Formula; Space group; System; Theory; Remark; Formation energy [eV]
hexagonal Nb5Ge3; -; neutral O(i), 32-site supercell, μ_Ge at the Ge-rich limit; LDA; doubtful: it includes the strain energy of another functional's geometry; -5.08
In4Pd2Rh; I4/mmm; neutral Va(In), vs. pure elements, 28 atoms/cell; r2SCAN+SOC; doubtful: it includes the strain energy of another functional's geometry; 1.22